* NaLi₂H₃ (P-3m1, trigonal), (10-10) surface, 5.3 Å thick layer: HSE06@PBE calculated band gap 3.6 eV
* ordered HfS₀.₅Se₀.₅Te (Cm, monoclinic), neutral V_Se defect (site 1 of 2), 24-atom cell, μi = μi(pure element): r2SCAN+D3(BJ)-ATM (remark: doubtful: it includes the strain energy of another functional's geometry) formation energy 4.2 eV
* Ca₃PI₃ (Pm-3m, cubic), neutral V_P defect, 28-atom cell, μi = μi(pure element): DFT-PBE formation energy 3.2 eV
* Sc7AlN8 (C2/m), O substituting for N (site 2 of 4), 1 in 16: optB86b-vdW calculated gap between filled and empty levels 0.000 eV
* Ge3Sn3N8 (P-6), Al substituting for Ge, 1 in 6: DFT-PBE (remark: doubtful) net spin moment of the cell 0.170 μB, largest spin moment on one atom 0.152 μB
* Mo2Se3Te (Pmc21), sheet, 2 layers: PET-MAD-S 1.6+D3(BJ) (machine-learned potential) cleavage energy 0.5 J/m²
* Li₂ZnGe₂O₆ (P2, monoclinic): DFT-PBE electron effective mass 0.42 electron masses
* ordered Cd₀.₂Zn₀.₈S (I-4m2, tetragonal), (100) surface, 7.8 Å thick layer: DFT-PBE ionization energy 6.0 eV
* CdInAlS₄ (R3m, rhombohedral), 2D form, number of layers: 1: PET-MAD-S 1.6+D3(BJ) (machine-learned potential) formation energy -0.9 eV per atom
* wurtzite boron monophosphide, (10-10) surface, 8.3 Å thick layer: DFT (LDA) (remark: doubtful: it includes the strain energy of another functional's geometry) surface energy 1.7 J/m²
* orthorhombic perovskite sodium tantalum oxide (Pnma, orthorhombic), (001) surface, 5.5 Å thick layer: GLLB-SC calculated band gap 6.1 eV; vs measured: bulk NaTaO3 (perovskite, Pnma): band gap 4.0 eV (powder, solid-state synthesis at 850 °C)
* BiInO₃ (bismuth indate) (R32, rhombohedral): HSEsol calculated widest gap near the Fermi level 2.754 eV, calculated gap between filled and empty levels 2.754 eV